Calculated properties

According to DFT-PBEsol, Cd$_3$SbAs [No. 67] (at a pressure of 1.5 GPa) has an a-axis lattice constant of 8.162 Å, a unit cell dimension b of 9.924 Å, a c-axis lattice parameter of 6.511 Å, a ρ of 6.724 g/cm³, an average nearest-neighbour interatomic distance of 2.733 Å and a shortest Cd–neighbor distance in the first coordination shell of 2.690 Å.
According to DFT-PBE, SnWO5 [Pmn21] (+1.6% uniaxial strain along [001]) has an a-axis lattice constant of 3.795 Å, a unit cell dimension b of 3.882 Å, a c-axis lattice parameter of 13.88 Å, a ρ of 6.213 g/cm³, an average nearest-neighbour interatomic distance of 1.903 Å and a shortest W–neighbor distance in the first coordination shell of 1.794 Å.
According to DFT-PBEsol, WSiC$_2$ [No. 156] (-0.5% strain applied along the [11$\bar{2}$0] axis) has an a-axis lattice constant of 3.092 Å, a c-axis lattice parameter of 16.67 Å, a ρ of 8.542 g/cm³, an average nearest-neighbour interatomic distance of 1.932 Å, a shortest W–neighbor distance in the first coordination shell of 2.012 Å and a distance from W to its farthest first-shell neighbor of 2.126 Å.
At the r2SCAN+rVV10 level, GaAl$_2$B$_3$N$_6$ [No. 156] (at a pressure of 2 GPa) shows an a-axis lattice constant of 2.788 Å, a c-axis lattice parameter of 14.43 Å, a ρ of 4.105 g/cm³, an average nearest-neighbour interatomic distance of 1.718 Å, a shortest N–neighbor distance in the first coordination shell of 1.572 Å and a distance from N to its farthest first-shell neighbor of 1.940 Å.
At the r2SCAN+rVV10 level, Ga$_3$B$_3$N$_5$As [No. 156] (at a pressure of 0.5 GPa) shows an a-axis lattice constant of 2.804 Å, a c-axis lattice parameter of 17.64 Å, a ρ of 5.344 g/cm³, an average nearest-neighbour interatomic distance of 1.718 Å, a shortest As–neighbor distance in the first coordination shell of 2.440 Å and a distance from As to its farthest first-shell neighbor of 2.440 Å.
At the DFT-PBEsol level, In$_5$Al$_2$N$_7$ (indium aluminum nitride) [No. 5] ((001) in-plane biaxial strain of +1.6%) shows an a-axis lattice constant of 10.94 Å, a unit cell dimension b of 4.878 Å, a c-axis lattice parameter of 7.435 Å, a ρ of 6.126 g/cm³, an average nearest-neighbour interatomic distance of 2.017 Å and a shortest In–neighbor distance in the first coordination shell of 2.149 Å.
According to DFT-PBEsol, ordered SrHf$_{0.5}$Zr$_{0.5}$O$_3$ [No. 123] (at a pressure of 2.5 GPa) has an a-axis lattice constant of 4.095 Å, a c-axis lattice parameter of 8.192 Å, a ρ of 6.539 g/cm³, an average nearest-neighbour interatomic distance of 2.212 Å, a shortest Hf–neighbor distance in the first coordination shell of 2.035 Å and a distance from Hf to its farthest first-shell neighbor of 2.047 Å.
At the DFT-PBEsol level, Cd2Ta2O7 [Fd-3m] shows an a-axis lattice constant of 10.39 Å, a ρ of 8.266 g/cm³, an average nearest-neighbour interatomic distance of 2.046 Å, a shortest Cd–neighbor distance in the first coordination shell of 2.250 Å and a distance from Cd to its farthest first-shell neighbor of 2.250 Å. In the lab, it shows a = 10.376 Å (cubic, romeite type).
At the DFT-PBEsol level, Al2 Ga1 In1 O1 S5 [P1] ((001) in-plane biaxial strain of -1.5%) shows an a-axis lattice constant of 7.196 Å, a unit cell dimension b of 7.641 Å, a c-axis lattice parameter of 7.882 Å, a ρ of 3.750 g/cm³, an average nearest-neighbour interatomic distance of 2.147 Å and a shortest In–neighbor distance in the first coordination shell of 2.085 Å.
At the PBE+D3(BJ) level, ordered NbS$_{0.25}$Se$_{1.75}$ [No. 156] shows an a-axis lattice constant of 3.403 Å, a c-axis lattice parameter of 24.34 Å, a ρ of 6.506 g/cm³, an average nearest-neighbour interatomic distance of 2.568 Å, a shortest Nb–neighbor distance in the first coordination shell of 2.469 Å and a distance from Nb to its farthest first-shell neighbor of 2.600 Å.
At the DFT-PBE level, PdAu4Cu3Sn4 [C2/m] (-0.8% uniaxial strain along [010]) shows an a-axis lattice constant of 5.891 Å, a unit cell dimension b of 13.08 Å, a c-axis lattice parameter of 5.903 Å, a ρ of 11.40 g/cm³, an average nearest-neighbour interatomic distance of 2.722 Å and a shortest Cu–neighbor distance in the first coordination shell of 2.675 Å.
According to DFT-PBE, a sheet of Bi2Br3I3 (+2.4% uniaxial strain in its plane, at right angles to a shortest lattice vector) has an a-axis lattice constant of 7.525 Å, a unit cell dimension b of 13.50 Å, an average nearest-neighbour interatomic distance of 2.973 Å, a height difference Δz between the highest and lowest atoms of 3.749 Å, a shortest Br–neighbor distance in the first coordination shell of 2.894 Å and a distance from Br to its farthest first-shell neighbor of 2.947 Å.
According to DFT-PBEsol, VOSe [No. 65] (-1.2% strain applied along the [100] axis) has an a-axis lattice constant of 6.335 Å, a unit cell dimension b of 8.911 Å, a c-axis lattice parameter of 2.937 Å, a ρ of 5.845 g/cm³, an average nearest-neighbour interatomic distance of 2.088 Å and a shortest Se–neighbor distance in the first coordination shell of 2.428 Å.
At the DFT-PBEsol level, Mn3OF5 [P-1] (remark: not the ground state) shows an a-axis lattice constant of 5.720 Å, a unit cell dimension b of 5.746 Å, a c-axis lattice parameter of 7.566 Å, a ρ of 4.205 g/cm³, an average nearest-neighbour interatomic distance of 2.001 Å and a shortest O–neighbor distance in the first coordination shell of 1.898 Å.
According to DFT-PBEsol, Pd$_3$Ni$_3$GeSi$_2$ [No. 174] has an a-axis lattice constant of 6.150 Å, a c-axis lattice parameter of 3.462 Å, a ρ of 9.139 g/cm³ and an average nearest-neighbour interatomic distance of 2.368 Å.
According to DFT-PBEsol, Ta$_6$AsP$_5$ [No. 189] (+1% strain applied along the [0001] axis) has an a-axis lattice constant of 5.650 Å, a c-axis lattice parameter of 6.813 Å, a ρ of 11.60 g/cm³, an average nearest-neighbour interatomic distance of 2.519 Å, a shortest P–neighbor distance in the first coordination shell of 2.507 Å and a distance from P to its farthest first-shell neighbor of 2.541 Å.